Calculated properties

Compound; Symmetry; System; Functional; Remark; Result
famatinite-type In₀.₇₅Ga₀.₂₅As; -; +3% uniaxial strain along [001]; PBEsol; -; "energy relative to the unstrained cell 4.060 meV/atom; uniaxial stress, positive in tension 1.693 GPa"
Hg₅MgSeTe₅; P3m1, no. 156; -2.25% uniaxial strain along [1-100]; MS1; -; "energy relative to the unstrained cell 2.149 meV/atom; uniaxial stress, positive in tension -0.941 GPa"
Ga3AlP2As2; Fmm2; +0.5% biaxial strain in the (100) plane; PBEsol+D3; -; "energy relative to the unstrained cell 0.557 meV/atom; mean in-plane stress, positive in tension 0.835 GPa"
ScLu₃Sb₄; Pm3̄m, no. 221; +1.5% uniaxial strain along [111]; PET-OMAD-S+D3(BJ) (machine-learned potential); -; "energy relative to the unstrained cell -0.198 meV/atom; uniaxial stress, positive in tension -0.142 GPa"
GeAsSe; Pnna, no. 52; +4.5% uniaxial strain along [100], other dimensions held; rev-vdW-DF2; -; "energy relative to the unstrained cell 9.656 meV/atom; uniaxial stress, positive in tension 2.656 GPa"
WAu3; Pmmn; -0.75% uniaxial strain along [010]; EAM (force field); -; "energy relative to the unstrained cell 0.285 meV/atom; uniaxial stress, positive in tension -0.711 GPa"
VNb₂N₃; R32, no. 155; +1.6% uniaxial strain along [1-100]; PET-MAD-S 1.6 (machine-learned potential); -; "energy relative to the unstrained cell 3.871 meV/atom; uniaxial stress, positive in tension 7.449 GPa"
PtHf₃Se₈; P1, no. 1; -2% biaxial strain in the (001) plane; rev-vdW-DF2; -; "energy relative to the unstrained cell 5.397 meV/atom; mean in-plane stress, positive in tension -1.835 GPa"
Cu4Zn5; I4/mmm; +2% biaxial strain in the (001) plane; PBEsol; doubtful; energy relative to the unstrained cell 1.836 meV/atom
Pd₃Cr; I4/mmm, no. 139; -0.8% biaxial strain in the (001) plane; r2SCAN; doubtful; "energy relative to the unstrained cell 0.884 meV/atom; mean in-plane stress, positive in tension -1.229 GPa"
MgZnSSe; Pm; +1.6% biaxial strain in the (001) plane, other dimensions held; r2SCAN; -; "energy relative to the unstrained cell 4.919 meV/atom; mean in-plane stress, positive in tension 2.153 GPa"
ordered Si₀.₅Ge₀.₃Sn₀.₂; Cm, no. 8; +0.75% uniaxial strain along [001]; GFN1-xTB (tight binding); -; "energy relative to the unstrained cell 0.487 meV/atom; uniaxial stress, positive in tension 0.849 GPa"
A-type plutonium sesquioxide; -; +3.6% uniaxial strain along [11-20], other dimensions held; MACE-MPA-0 (machine-learned potential); -; "energy relative to the unstrained cell 11.45 meV/atom; uniaxial stress, positive in tension 6.664 GPa"
TlBa₂PCl₂; P6̄m2, no. 187; +4.5% biaxial strain in the (0001) plane; MS2; -; "energy relative to the unstrained cell 23.52 meV/atom; mean in-plane stress, positive in tension 2.428 GPa"
Mg2C3; Pnnm; +2% biaxial strain in the (001) plane; r2SCAN; -; "energy relative to the unstrained cell 6.497 meV/atom; mean in-plane stress, positive in tension 4.222 GPa"
Cs2PtF6; P-3m1; +2.25% shear strain between [1-100] and [11-20]; optB88-vdW; -; "energy relative to the unstrained cell 0.430 meV/atom; shear stress 0.337 GPa"
Au₄NbMg₃; P4/mmm, no. 123; -1% biaxial strain in the (001) plane; MS-PBEl; -; "energy relative to the unstrained cell 1.186 meV/atom; mean in-plane stress, positive in tension -1.029 GPa"
KNbO3; Pm-3m; +1% uniaxial strain along [001]; vdW-DF-C09; -; "energy relative to the unstrained cell 1.489 meV/atom; uniaxial stress, positive in tension 3.698 GPa"
La3Ni2Sn7; Cmmm; -1.6% uniaxial strain along [010]; r2SCAN; doubtful; energy relative to the unstrained cell 2.512 meV/atom
L21 AlCu₂Ti; -; +2.4% biaxial strain in the (111) plane; EAM (force field); -; "energy relative to the unstrained cell 7.406 meV/atom; mean in-plane stress, positive in tension 3.284 GPa"
CH₃Cl₃Sn; Pnma, no. 62; +2.4% shear strain between [001] and [010]; PET-MAD-S 1.6+D3(BJ) (machine-learned potential); -; "energy relative to the unstrained cell 0.070 meV/atom; shear stress 0.070 GPa"
stannite CZTSe; -; +2.25% shear strain between [110] and [001]; PBEsol; -; "energy relative to the unstrained cell 1.247 meV/atom; shear stress 0.784 GPa"
CdAl4As2P2S; Pm; +1.5% biaxial strain in the (001) plane, other dimensions held; PBEsol; -; "energy relative to the unstrained cell 5.243 meV/atom; mean in-plane stress, positive in tension 2.543 GPa"
Cu2In2Te3S; C2; +2.4% uniaxial strain along [001], other dimensions held; r2SCAN; -; "energy relative to the unstrained cell 3.345 meV/atom; uniaxial stress, positive in tension 1.708 GPa"